Within r²SCAN+rVV10, a gain peak (mostly the antisymmetric C-H stretch of CH3 bonded to N) in the infrared difference spectrum (after less before, reacting groups only, field normal to the surface, 20 cm-1 line width) of the step O-H* + Hf(NEtMe)4 → O-Hf(NEtMe)3* + HNEtMe on α-cristobalite SiO2(101) surface with 4.9 single silanol groups per nm² (simulation cell of 1.6 nm²) (remark: such values missed their lab check in r2SCAN+rVV10; the product may have lower forms) is found to have a harm. freq. of 2965 cm^-1.

Se on a lattice site complexed with O at an interstitial site in elemental silicon (charge +2, Cs symmetry, local vibrational mode: the highest of 2, an asymmetric Si-O-Si stretch) was studied in PBEsol at r²SCAN's lattice, where its ω_harm (64-site cell, 1 k-point) equals 1086 cm^-1.